Computed values

Crystal  Space group  Case  Functional  net magnetic moment μ [μB per atom]
VOBr  -  freestanding sheet  LDA+U  0.67
KVOSe  Pmm2  -  r²SCAN  0.50